Simulation summary

yttrium niobate in P$\bar{4}$m2, #115 by r2SCAN (remark: without LO-TO splitting) → highest-frequency Γ mode without LO–TO splitting 658 cm-1 [measured: YNbO4 (M fergusonite (monoclinic), C2/c): highest zone-centre phonon = 832 cm⁻¹ (Raman-active modes only, Raman spectroscopy)]